## bare TiN(100), reaction C5H7N2* + H2 → IMe + H* at a full inhibitor layer of 1,3-dimethylimidazol-2-ylidene (bound by IMe → C5H7N2* + ½ H2; 3.4 per nm²), 1.78 nm² cell
RPBE//r2SCAN+rVV10 results
remark: r2SCAN+rVV10 missed its lab check on layers' densities and losses; a higher saddle may lie on the way
barrier height measured from the adsorbed state: 1.09 eV
transition-state energy relative to the separated reactants: 1.12 eV

## amorphous HfO2 with 6.7 OH per nm², reaction Hf(NEtMe)4 → HfC12H32N4(H)* (in which the surface's O-H bond parts, with what it took from the surface in brackets; Hf(NEtMe)4 = tetrakis(ethylmethylamido)hafnium), 1.19 nm² cell
r2SCAN+rVV10 results
remark: this method missed its lab check on barriers; crowded by its periodic images; includes a rearrangement of the surface; one patch of a glass that a learned potential made
barrier height measured from the adsorbed state: 0.58 eV

## low-cristobalite SiO2(101) carrying 4.9 surface-bound NH2 species per nm², reaction N-H* + HfCp(NMe2)3 → N-Hf(C5H5)(NMe2)2* + HNMe2 (HfCp(NMe2)3 = (cyclopentadienyl)tris(dimethylamido)hafnium), slab cell with a surface area of 1.63 nm²
rev-vdW-DF2//r2SCAN+rVV10 results
remark: r2SCAN+rVV10 missed its lab check on barriers; the slab has a lower form; the surface is metastable, as it has a lower form
barrier height measured from the adsorbed state: 0.61 eV
transition-state energy relative to the separated reactants: -0.16 eV